DFT results

compound & symmetry & system & method & result \\
\hline
strontium stannate & P21/c & 119Sn Mössbauer spectrum & DFT (r2SCAN) & δ(Sn) relative to CaSnO3 or SnO2 0.25 mm/s; Sn quadrupole splitting 1.28 mm/s; electric field gradient Vzz at Sn -14.4 ×10²¹ V/m²; Sn-site field-gradient asymmetry parameter 0.66 \\
Ca2InSn & P21/m & 119Sn Mössbauer spectrum & DFT (r2SCAN) & δ(Sn) relative to CaSnO3 or SnO2 1.91 mm/s; Sn quadrupole splitting -0.25 mm/s; electric field gradient Vzz at Sn 3.03 ×10²¹ V/m²; Sn-site field-gradient asymmetry parameter 0.18 \\
Al2SnBr8 & C2/m & 119Sn Mössbauer spectrum & r2SCAN+rVV10 & δ(Sn) relative to CaSnO3 or SnO2 4.27 mm/s; Sn quadrupole splitting 0.26 mm/s; electric field gradient Vzz at Sn -3.03 ×10²¹ V/m²; Sn-site field-gradient asymmetry parameter 0.41 \\
Pd2Sn & Pnma & 119Sn Mössbauer spectrum & DFT (r2SCAN) & δ(Sn) relative to CaSnO3 or SnO2 1.54 mm/s; Sn quadrupole splitting -0.84 mm/s; electric field gradient Vzz at Sn 10.0 ×10²¹ V/m²; Sn-site field-gradient asymmetry parameter 0.24 \\
Sn2Ag2La2Ba & R-3m & 119Sn Mössbauer spectrum & DFT (r2SCAN) & δ(Sn) relative to CaSnO3 or SnO2 1.90 mm/s; Sn quadrupole splitting 0.74 mm/s; electric field gradient Vzz at Sn -8.94 ×10²¹ V/m²; Sn-site field-gradient asymmetry parameter 0.00 \\
Zr5AlSn3 & P63/mcm & 119Sn Mössbauer spectrum & DFT (r2SCAN) & δ(Sn) relative to CaSnO3 or SnO2 1.69 mm/s; Sn quadrupole splitting 0.79 mm/s; electric field gradient Vzz at Sn -9.17 ×10²¹ V/m²; Sn-site field-gradient asymmetry parameter 0.52 \\
Sn2In3RhSr3 & P-62m & 119Sn Mössbauer spectrum & DFT (r2SCAN) & δ(Sn) relative to CaSnO3 or SnO2 2.07 mm/s; Sn quadrupole splitting 2.20 mm/s; electric field gradient Vzz at Sn -26.6 ×10²¹ V/m²; Sn-site field-gradient asymmetry parameter 0.00 \\
SnY3Rb3Se8 & R-3m & 119Sn Mössbauer spectrum & r2SCAN+rVV10 & δ(Sn) relative to CaSnO3 or SnO2 1.38 mm/s; Sn quadrupole splitting 0.13 mm/s; electric field gradient Vzz at Sn -1.51 ×10²¹ V/m²; Sn-site field-gradient asymmetry parameter 0.00 \\
SnHfS3 & P21/m & 119Sn Mössbauer spectrum & r2SCAN+rVV10 & δ(Sn) relative to CaSnO3 or SnO2 3.52 mm/s; Sn quadrupole splitting -1.23 mm/s; electric field gradient Vzz at Sn 13.4 ×10²¹ V/m²; Sn-site field-gradient asymmetry parameter 0.82 \\
Sn2Ag2Ba & C2/m & 119Sn Mössbauer spectrum & DFT (r2SCAN) & δ(Sn) relative to CaSnO3 or SnO2 2.01 mm/s; Sn quadrupole splitting -0.78 mm/s; electric field gradient Vzz at Sn 9.38 ×10²¹ V/m²; Sn-site field-gradient asymmetry parameter 0.00 \\
SnPdMgSc & F-43m & 119Sn Mössbauer spectrum & DFT (r2SCAN) & δ(Sn) relative to CaSnO3 or SnO2 1.95 mm/s; Sn quadrupole splitting 0.00 mm/s \\
SnTiZr2O8 & P2 & 119Sn Mössbauer spectrum & DFT (r2SCAN) & δ(Sn) relative to CaSnO3 or SnO2 0.10 mm/s; Sn quadrupole splitting 0.49 mm/s; electric field gradient Vzz at Sn -5.89 ×10²¹ V/m²; Sn-site field-gradient asymmetry parameter 0.09 \\
Sn2PbLi8 & R-3m & 119Sn Mössbauer spectrum & DFT (r2SCAN) & δ(Sn) relative to CaSnO3 or SnO2 1.95 mm/s; Sn quadrupole splitting -0.55 mm/s; electric field gradient Vzz at Sn 6.62 ×10²¹ V/m²; Sn-site field-gradient asymmetry parameter 0.00 \\
SnInRh4Ba2 & P-3m1 & 119Sn Mössbauer spectrum & DFT (r2SCAN) & δ(Sn) relative to CaSnO3 or SnO2 1.62 mm/s; Sn quadrupole splitting -1.10 mm/s; electric field gradient Vzz at Sn 13.3 ×10²¹ V/m²; Sn-site field-gradient asymmetry parameter 0.00 \\
Sn2AuMn & P-3m1 & 119Sn Mössbauer spectrum & DFT (r2SCAN) & δ(Sn) relative to CaSnO3 or SnO2 2.12 mm/s; Sn quadrupole splitting -0.68 mm/s; electric field gradient Vzz at Sn 8.21 ×10²¹ V/m²; Sn-site field-gradient asymmetry parameter 0.00 \\
BiSnIn2 & Pmmn & 119Sn Mössbauer spectrum & r2SCAN+rVV10 & δ(Sn) relative to CaSnO3 or SnO2 2.56 mm/s; Sn quadrupole splitting 0.90 mm/s; electric field gradient Vzz at Sn -10.7 ×10²¹ V/m²; Sn-site field-gradient asymmetry parameter 0.34 \\
Sn2Al3PdY3 & P-62m & 119Sn Mössbauer spectrum & DFT (r2SCAN) & δ(Sn) relative to CaSnO3 or SnO2 1.78 mm/s; Sn quadrupole splitting 1.30 mm/s; electric field gradient Vzz at Sn -15.7 ×10²¹ V/m²; Sn-site field-gradient asymmetry parameter 0.00 \\
Sn2Na2RbI7 & Imm2 & 119Sn Mössbauer spectrum & r2SCAN+rVV10 & δ(Sn) relative to CaSnO3 or SnO2 3.85 mm/s; Sn quadrupole splitting -0.11 mm/s; electric field gradient Vzz at Sn 1.37 ×10²¹ V/m²; Sn-site field-gradient asymmetry parameter 0.26 \\
Sn2GaZr6 & P-62m & 119Sn Mössbauer spectrum & DFT (r2SCAN) & δ(Sn) relative to CaSnO3 or SnO2 1.70 mm/s; Sn quadrupole splitting -0.93 mm/s; electric field gradient Vzz at Sn 11.2 ×10²¹ V/m²; Sn-site field-gradient asymmetry parameter 0.00 \\
SnScBa2Se5 & Cmc21 & 119Sn Mössbauer spectrum & r2SCAN+rVV10 & δ(Sn) relative to CaSnO3 or SnO2 2.81 mm/s; Sn quadrupole splitting 0.96 mm/s; electric field gradient Vzz at Sn -10.3 ×10²¹ V/m²; Sn-site field-gradient asymmetry parameter 0.88 \\
SnTlCsBr6 & P312 & 119Sn Mössbauer spectrum & r2SCAN+rVV10 & δ(Sn) relative to CaSnO3 or SnO2 1.03 mm/s; Sn quadrupole splitting 0.00 mm/s; electric field gradient Vzz at Sn -0.043 ×10²¹ V/m²; Sn-site field-gradient asymmetry parameter 0.00 \\
Sn3In3La10 & P-62m & 119Sn Mössbauer spectrum & DFT (r2SCAN) & δ(Sn) relative to CaSnO3 or SnO2 1.87 mm/s; Sn quadrupole splitting 0.69 mm/s; electric field gradient Vzz at Sn 7.27 ×10²¹ V/m²; Sn-site field-gradient asymmetry parameter 0.98 \\
CaSn2Bi & P4/mmm & 119Sn Mössbauer spectrum & r2SCAN+rVV10 & δ(Sn) relative to CaSnO3 or SnO2 2.69 mm/s; Sn quadrupole splitting -0.99 mm/s; electric field gradient Vzz at Sn 11.4 ×10²¹ V/m²; Sn-site field-gradient asymmetry parameter 0.51 \\
Sn2Al3FeSc3 & P-62m & 119Sn Mössbauer spectrum & DFT (r2SCAN) & δ(Sn) relative to CaSnO3 or SnO2 1.74 mm/s; Sn quadrupole splitting 0.68 mm/s; electric field gradient Vzz at Sn -8.15 ×10²¹ V/m²; Sn-site field-gradient asymmetry parameter 0.00 \\